Calculated properties

A (100) slab of SrZn2InGa in #44 (slab thickness = 8.7 Å) was studied in r2SCAN+D4 (remark: doubtful: the cell isn't fully relaxed), where its electron work function equals 3.68 eV. Within DFT (r2SCAN), a (001)-oriented film of SrNi2Ga2 (thickness ≈ 9 Å, indices referred to the ordered cell, Rh substituted for the outermost Ni) is found to have an electron work function of 3.49 eV. Within DFT (r2SCAN), a (010) slab of Y3RhNi in #11 (slab thickness = 11.8 Å) is found to have an electron work function of 3.06 eV. Within DFT-PBEsol, a (110)-oriented film of La2AlSi (~10 Å thick, indexed on the ordered crystal's axes) is found to have an electron work function of 2.82 eV. Within PBEsol+D3(BJ), the (10-10) surface of Ba2NF in R-3m (10.2 Å film) is found to have an electron work function of 1.91 eV. Within DFT (r2SCAN), a (11-20) slab of RuNi in #156 (slab thickness = 3.9 Å) is found to have an electron work function of 4.19 eV. Within DFT (r2SCAN), a (110) slab of orthorhombic Co2Si (slab thickness = 5.8 Å) is found to have an electron work function of 4.79 eV. Within DFT (r2SCAN), a (110) slab of Mg2Y3Au2AgIn in #38 (slab thickness = 3.8 Å) is found to have an electron work function of 3.24 eV. A (100) slab of HfNb2N in #129 (slab thickness = 6.5 Å) was studied in DFT-PBEsol, where its electron work function equals 3.67 eV. A (001) slab of CoNi in #12 (slab thickness = 3.8 Å) was studied in PBEsol+SOC, where its electron work function equals 5.04 eV. A (0001) slab of Ta4Mo in #166 (slab thickness = 14.1 Å) was studied in r2SCAN+rVV10, where its electron work function equals 3.71 eV. A (110) slab of V3W in #225 (slab thickness = 8.5 Å) was studied in hybrid DFT (HSE06), where its electron work function equals 4.91 eV. A (010) slab of güggenite (MgCu2O3) (slab thickness = 18.7 Å) was studied in DFT-PBEsol, where its electron work function equals 5.57 eV. Within DFT (r2SCAN), a (110)-oriented film of BaPdGa (thickness ≈ 10 Å, indices referred to the ordered cell, Sr substituted for the outermost Ba) is found to have an electron work function of 2.43 eV. The (110) surface of WRh4Pt4 in I4/mmm (11.5 Å film) was studied in rMS-RPBEl, where its electron work function equals 4.97 eV. A (010) slab of Mg2PtPd3 in #65 (slab thickness = 18.2 Å) was studied in HSEsol, where its electron work function equals 4.47 eV. A (110) slab of Ti2RhS4 in #12 (slab thickness = 9.7 Å) was studied in DFT (r2SCAN), where its electron work function equals 4.97 eV. A (110) slab of Nb3In in #123 (slab thickness = 4.8 Å) was studied in optB86b-vdW, where its electron work function equals 4.67 eV. Within hybrid DFT (HSE06), the (100) surface of Y2Pd2Al in P4/mbm (11.1 Å film) is found to have an electron work function of 3.04 eV. Ta replacing W (Ta_W) in a sheet of ordered W0.5Mo0.5Te2 (sublattice concentration 1/6) was studied in vdW-DF3-opt2, where its electron work function equals 5.16 eV. Within DFT-PBEsol, the (100) surface of In2AlSb3 in Cmc21 (8.9 Å film) is found to have an electron work function of 4.53 eV. Within DFT-PBEsol, a (101) slab of Fe5Co3Pd2 in #123 (slab thickness = 10.8 Å) is found to have an electron work function of 4.30 eV. Within DFT (LDA), a (111) slab of Ni6In2N in #225 (slab thickness = 8.7 Å) is found to have an electron work function of 4.87 eV. A (10-11) slab of Mo3N2 in #167 (slab thickness = 4.2 Å) was studied in r2SCAN+SOC, where its electron work function equals 3.76 eV. A (100) slab of FeCoPd2 in #139 (slab thickness = 5.6 Å) was studied in DFT-PBEsol, where its electron work function equals 4.76 eV. Within DFT-PBEsol, a (11-20) film of Ba6Pd2Zn (about 8 Å thick (on the ordered crystal's own axes), with La for the outermost Ba) is found to have an electron work function of 2.41 eV. Within hybrid DFT (HSE06), a (110) slab of MnFeGa in #107 (slab thickness = 5.5 Å) (remark: doubtful: the result may owe much to the strain of another method's geometry) is found to have an electron work function of 4.34 eV. Within rVV10, a (110)-oriented film of ScZrPtPd (~9 Å thick, outermost Pd replaced by Ag) is found to have an electron work function of 4.00 eV. A (0001) slab of Ta2Mo5 in #166 (slab thickness = 12.8 Å) was studied in hybrid DFT (HSE06), where its electron work function equals 3.88 eV. Within DFT-PBEsol, a (110) slab of V4W3Mn in #123 (slab thickness = 10.6 Å) is found to have an electron work function of 4.83 eV. Within DFT (r2SCAN), a (110) slab of MgNbRuAl in #216 (slab thickness = 8.8 Å) is found to have an electron work function of 4.18 eV. Within HSE12s, the (110) surface of HfPd2Au in P4/mmm (9.7 Å film) is found to have an electron work function of 4.48 eV.